Simulation summary

| compound | symmetry | case | method | remark | substitution energy E_sub [eV] |
|---|---|---|---|---|---|
| LaIrSiP | P4/nmm, no. 129 | Co_Ir, 1-in-8 replacement | HSE06 hybrid DFT | - | 1.7 |
| Mo2V2STe7 | P3m1 | Ta substituting for V (6-fold site), 1 in 6 | HSE06 hybrid DFT | doubtful: it includes the strain energy of another functional's geometry | -0.1 |
| HfIrAl2 | Cmcm, no. 63 | Ru_Ir, 1-in-8 replacement | GGA-PBEsol | - | 1.1 |
| SrAl4O7 | C2/c | Na substituting for Al (site 1 of 2), 1 in 8 | HSE06 hybrid DFT | - | 8.7 |
| α-PbO2 | Pbcn | F substituting for O, 1 in 16 | HSE06 hybrid DFT | doubtful: it includes the strain energy of another functional's geometry | -2.0 |
| β-TaNO | P21/c, no. 14 | Sb_N, 1-in-16 replacement | r2SCAN meta-GGA | doubtful: the cell isn't fully relaxed | 9.7 |
| ZrPtSi2 | Cmcm, no. 63 | Ga_Si (3-fold site), 1-in-36 replacement | GGA-PBEsol | doubtful | 0.6 |
| SrMg2PtGe | I4mm, no. 107 | In_Mg, 1-in-10 replacement | GGA-PBEsol | - | -0.3 |
| NbVCo2Ge2 | Pm, no. 6 | Ir_Co (site 1 of 8), 1-in-16 replacement | r2SCAN+rVV10 | doubtful: it includes the strain energy of another functional's geometry | 0.0 |
| Ta2Co | I4/mcm | Hf substituting for Ta, 1 in 16 | r2SCAN meta-GGA | - | 0.2 |
| TiCu7Al5 | C2 | Si substituting for Al (next to 6 Cu), 1 in 10 | TM | doubtful: it includes the strain energy of another functional's geometry | -0.2 |
| AlB2-type YB2 | - | Bi_Y, 1-in-8 replacement | HSE06 hybrid DFT | - | 4.1 |
| Na2SrO2 | P-3m1, no. 164 | Y_Sr, 1-in-6 replacement | HSE06 hybrid DFT | - | -0.1 |
| Y2Co12P7 | P-6, no. 174 | As_P (site 1 of 3), 1-in-14 replacement | PET-OMat-S (machine-learned potential) | - | 0.9 |
| rock-salt InN | - | Ag_In, 1-in-16 replacement | GGA-PBEsol | - | 2.8 |
| YIrZn | Cmcm, no. 63 | Pd_Ir, 1-in-12 replacement | GGA-PBEsol | - | -0.4 |